Calculated properties

[r2SCAN+D3(BJ)+SOC] Ca2Ge4PdPt3 [P-4m2], neutral palladium on the platinum site (Pd_{Pt}) (4-fold site), relative to the pure elements, supercell of 30 atoms (remark: doubtful: it includes the strain energy of another functional's geometry): formation energy E_f = 0.2 eV
[PBEsol] tetragonal perovskite O3PbTi, lead-site antimony (Sb_{Pb}), sublattice concentration 1/8 (remark: doubtful): net spin magnetization integrated over the cell = 0.106 μ_B, max. atomic spin moment ms = 0.012 μ_B